First-principles data

Compound & Method & Remark & Result \\
\hline
B adatom on single-layer 1T-SnS$_2$ & rev-vdW-DF2 & the same calculation in r2SCAN+rVV10 missed its lab check on barriers & hopping diffusion barrier in the easiest direction 1.777 eV \\
single Y atom adsorbed on Mo(110) & RPBE & the same calculation in r2SCAN+rVV10 missed its lab check on barriers & hopping diffusion barrier in the easiest direction 0.187 eV \\
a single Ga adatom on Si(100)-(2×1), with one H on each dimer atom & DFT (PBEsol) & the same calculation in r2SCAN+rVV10 missed its lab check on barriers & hopping diffusion barrier in the easiest direction 0.026 eV; hopping diffusion barrier in the second easiest direction 0.374 eV \\
isolated Ag adatom on Al(111) under 1.5% biaxial compressive strain & r2SCAN+rVV10 & not checked against measurements & hopping diffusion barrier in the easiest direction 0.070 eV \\
Ru adatom on single-layer 1T-PtSe$_2$ & DFT (PBEsol) & the same calculation in r2SCAN+rVV10 missed its lab check on barriers & hopping diffusion barrier in the easiest direction 0.925 eV \\
single In atom adsorbed on W(211) & RPBE & the same calculation in r2SCAN+rVV10 missed its lab check on barriers & hopping diffusion barrier in the easiest direction 0.196 eV; hopping diffusion barrier in the second easiest direction 0.927 eV \\
a single Mg adatom on Re(0001) & r2SCAN+rVV10 & this method missed its lab check on barriers & hopping diffusion barrier in the easiest direction 0.111 eV \\
a single Co adatom on two layers of pseudomorphic Nb on Ta(110) & DFT (PBEsol) & not checked against measurements; functionals disagree on its spin; the added element's arrangement is assumed & hopping diffusion barrier in the easiest direction 0.446 eV \\
a single Co adatom on Pt(111) under 1.5% of biaxial tension & r2SCAN+rVV10 & not checked against measurements; the slab's magnetism may be an artefact & hopping diffusion barrier in the easiest direction 0.209 eV \\
Ru adatom on single-layer 1T-HfSe$_2$ & HSE06//r2SCAN+rVV10 & the same calculation in r2SCAN+rVV10 missed its lab check on barriers; assumes that the spin changes freely along the path & hopping diffusion barrier in the easiest direction 1.061 eV \\
single N atom adsorbed on Rh(111) & RPBE & the same calculation in r2SCAN+rVV10 missed its lab check on barriers & hopping diffusion barrier in the easiest direction 0.674 eV \\
single Au adatom on bare rutile TiO2(110) & r2SCAN+rVV10 & this method missed its lab check on barriers; depends on the slab's thickness & hopping diffusion barrier in the easiest direction 0.220 eV \\
single W atom adsorbed on Ag(100) & RPBE & the same calculation in r2SCAN+rVV10 missed its lab check on barriers & hopping diffusion barrier in the easiest direction 0.606 eV; barrier for exchange with a surface atom 0.291 eV \\
Rh adatom on single-layer 1T-PtS$_2$ & r2SCAN+rVV10 & this method missed its lab check on barriers; the search for paths was incomplete; a saddle lies slightly off the traced path & hopping diffusion barrier in the easiest direction 0.340 eV \\
single Bi atom adsorbed on Ru(0001) & DFT (PBEsol) & the same calculation in r2SCAN+rVV10 missed its lab check on barriers & hopping diffusion barrier in the easiest direction 0.109 eV \\
single O atom adsorbed on Au(100) & DFT (PBEsol) & the same calculation in r2SCAN+rVV10 missed its lab check on barriers & hopping diffusion barrier in the easiest direction 0.052 eV \\